Q: What does MACE-MPA-0 (machine-learned potential) give for orthorhombic ordered Hf0.5Ti0.5Se2 (Pmn21, No. 31)?
A: The highest zone-centre vibration of the computed cell is 248.7 cm⁻¹.

Q: What does HSEsol give for tetragonal Cu4RhPtMg2 (I4/mmm, No. 139)?
A: The density of states within about 0.2 eV of the Fermi level is 0.202 states/eV per atom.